According to r2SCAN on r2SCAN+rVV10 geometries, a surface O atom (bonded to 2 Hf, and to Zn of the adsorbate; 0.6 Å below the adsorbate-free surface's top heavy atom) beside the adsorbed product of the step O-H* + O-ZnEt* → (O)2Zn* + C2H6 (earlier: ZnEt2 binds at O-H and loses Et as C2H6) on hydroxylated m-HfO2(-111) slab with 2.3 singly coordinated and 2.3 bridge-bonded OH groups per nm² of surface (adsorbed at a surface density of 0.76 × 10¹⁴ per cm²) (remark: the product may have lower forms) has a Bader charge of O (ground state) of -1.25 e and a Bader charge of O (with the core hole, counting its charge) of -0.76 e. According to r2SCAN on r2SCAN+rVV10 geometries, an O atom (bonded to C, and to Al of the surface; O-C 1.24 Å, O-surface Al 1.95 Å) of intact adsorbed dicobalt hexacarbonyl tert-butylacetylene on bare α-Al2O3(0001) (coverage 0.73 per nm²) (remark: a bond of the surface opens) has a Bader charge of O (ground state) of -1.30 e.